ordered In₀.₃₇₅Ga₀.₂₅Al₀.₃₇₅As (Cm), neutral V_In defect (site 2 of 3), cell size N_atoms = 48 by DFT-r2SCAN → mean radial displacement of the defect's first coordination shell (positive outward) -0.364 Å, maximum host-atom displacement 0.422 Å
L12 NbCo₃ by DFT-r2SCAN → volume per atom 11.7 Å³ per atom